According to HSE06 on r²SCAN geometries, a Zn atom (bonded to 4 O at 1.89 to 2.12 Å) in a-InGaZnO4 cooled at a rate of 270 × 10¹² K/s (undefected host, quenched structure no. 4) (remark: such values missed their lab check; a learned potential made the glass) has a QCC C_Q for Zn-67 of 27.5 MHz.